compound  space group  system  theory  remark  ⁸⁹Y isotropic hyperfine coupling constant [MHz]  ⁸⁹Y dipolar hyperfine coupling constant T (A∥ = A_iso + 2T) [MHz]
wurtzite AlN  P63mc  B on Al's site next to Y on Al's site, charge -1, spin 1/2, about Cs symmetry, nucleus: Y with 5 N at 2.16 to 2.62 Å, part of the defect, 3.17 Å from the atom with the most spin  DD-PBE0 on HSE06 geometries  the isotropic part lacks core polarization  -17.6  -0.69
cubic Y2O3  Ia-3  interstitial H next to interstitial H, charge -1, spin 1/2, about C3 symmetry, nucleus: Y with 6 O at 2.27 to 2.31 Å, 4.36 Å from the atom with the most spin, mean of 3 alike  r2SCAN on HSE06 geometries  this charge is never the stable one; the isotropic part lacks core polarization  -3.47  -0.50
HZO  Pc  Al(Hf)-Y(Zr), polar orthorhombic phase, Hf and Zr in alternate (001) planes, charge -1, spin 1/2, about C1 symmetry, nucleus: Y with 7 O at 2.13 to 2.45 Å, part of the defect, 2.45 Å from the atom with the most spin  HSE  this charge is never the stable one; the isotropic part lacks core polarization  1.10  -0.49
A-type lanthanum oxide  -  Y(La)-O(i), charge -1, spin 1/2, about Cs symmetry, nucleus: Y with 7 O at 2.17 to 3.03 Å, part of the defect, 2.17 Å from the atom with the most spin  r2SCAN on HSE06 geometries  this charge is never the stable one; the isotropic part lacks core polarization  1.45  -0.91
monoclinic ZrO2  P21/c  F on O's site next to Y on Zr's site, charge -1, spin 1/2, on the O site with 3 Zr at a mean 2.09 Å, about C1 symmetry, nucleus: Y with 6 O at 2.16 to 2.34 Å and 1 F at 2.24 Å, part of the defect, 4.24 Å from the atom with the most spin  r2SCAN on HSE06 geometries  hardly checked against measurements for such a metal; the isotropic part lacks core polarization  0.08  0.03
zircon-type hafnium silicate  -  Y(Hf), charge 0, spin 1/2, about C1 symmetry, nucleus: Y with 8 O at 2.21 to 2.39 Å, part of the defect, 4.8 Å from the atom with the most spin  DD-PBE0 on HSE06 geometries  the defect's images may have set the spin's place; the isotropic part lacks core polarization  -1.97  -0.71
anatase (titanium dioxide)  -  N(O)-Y(Ti), charge -1, spin 1/2, about C2v symmetry, nucleus: Y with 5 O at 2.12 to 2.24 Å and 1 N at 2.34 Å, part of the defect, 2.34 Å from the atom with the most spin  DD-PBE0 on HSE06 geometries  this charge is never the stable one; the isotropic part lacks core polarization  2.49  -0.75